DFT results

We ran WC on rutile HfO<sub>2</sub> (#136) and found that its calculated VBM–CBM gap is 3.8 eV. When HfO2 (phase not stated) is measured, the band gap is 5.8 eV (approximate value). When monoclinic TiSiGe (#13) ((010) plane strained biaxially by -3%) is calculated with optB88-vdW, the calculated VBM–CBM gap is 0.0 eV.